We ran B3LYP-D4/C-PCM with no outer waters on aqueous [Co(SO4)(H2O)5]⁺ (octahedral, singlet, ligand bound by 1 sulfuryl O; ligand, in any protonation state: sulfate) and found that its bond length from Co to the ligand's sulfuryl O is 1.884 Å, its shortest bond length from Co to water is 1.915 Å and its longest bond length from Co to water is 1.942 Å.